Simulation summary

crystal & space group & functional & mean density of states in a window of roughly ±0.2 eV centred on E$_F$ [states/eV per atom] \\
\hline
Cd$_4$S$_2$SeTe & C2/m & r2SCAN+SOC & 0.115 \\
Ti$_3$ZnAl$_2$ & P4/mmm & r2SCAN+SOC & 0.794 \\